First-principles data

crystal, system, theory, remark, ΔEB(O 1s) with respect to the pristine-film O average [eV]
amorphous InGaZnO₄ with a low mass density of 5.53 g cm⁻³, "O atom (neighbours Ga at 1.81 Å (which has 4 O), Zn at 1.92 Å (4 O), In at 2.17 Å (4 O); 3.32 Å from the defect) at an O vacancy (charge 0; the missing O was bonded to 2 In and 1 Ga; nearest metals In at 1.5 Å, Ga at 1.7 Å, In at 2.5 Å, Zn at 3.2 Å and In at 3.5 Å)", HSE06 ΔSCF on r2SCAN geometries, not checked against measurements; a learned potential made the glass, 0.19